Calculated properties

| Crystal | Space group | Theory | Result | expt. |
|---|---|---|---|---|
| alpha-magnesium orthogermanate | - | DFT-HSE06 | theoretical least direct gap 5.51 eV | Mg2GeO4 (spinel, Fd-3m): optical gap = 5.1 eV (film, spectroscopic ellipsometry) |
| BaMg2Sb2 (barium magnesium antimonide) | P-3m1 | DFT-HSE06 | theoretical least direct gap 2.11 eV | - |
| Na2SrTa2O7 (sodium strontium tantalum oxide) | I4/mmm | DFT-HSE06 | theoretical least direct gap 4.29 eV | - |
| Ba2CaPbF8 (barium calcium lead fluoride) | I4/mmm | DFT-HSE06 | theoretical least direct gap 6.86 eV | - |
| lithium azide (LiN3) | C2/m | DFT-r2SCAN | theoretical least direct gap 4.64 eV | - |
| scandium(III) telluride | R-3c | DFT-HSE06 | theoretical least direct gap 1.15 eV; density 5.17 g/cm³; energy above competing phases 38 meV/atom | Sc2Te3 (hexagonal): density = 5.29 g/cm³ (298 K) |
| RbSb3Te5 | Pnma | r2SCAN+rVV10 | theoretical least direct gap 0.65 eV | - |
| KBH4 | P42/nmc | DFT-HSE06 | theoretical least direct gap 7.38 eV | - |
| La2PtGeI2 | P3m1 | DFT-HSE06 | theoretical least direct gap 0.78 eV | - |
| BaLa2S4 (barium lanthanum sulfide) | I-42d | DFT-HSE06 | theoretical least direct gap 3.05 eV | - |
| antimony oxybromide | Pcca | DFT-HSE06 | theoretical least direct gap 3.38 eV | - |
| LiGeSbTe3 | Cm | DFT-HSE06 | theoretical least direct gap 0.39 eV | - |
| Na3PaTe4 | I-43m | DFT-HSE06 | theoretical least direct gap 1.43 eV | - |
| Na2BeSe2 (sodium beryllium selenide) | Ibam | DFT-HSE06 | theoretical least direct gap 3.97 eV | - |
| LiBeP (lithium beryllium phosphide) | P4/nmm | DFT-HSE06 | theoretical least direct gap 2.23 eV; density 2.02 g/cm³; energy above competing phases -131 meV/atom | density = 1.98 g/cm³ (anti-PbFCl type) |
| vacancy-ordered double perovskite cesium hexachlorotitanate | - | DFT-HSE06 | theoretical least direct gap 3.59 eV | - |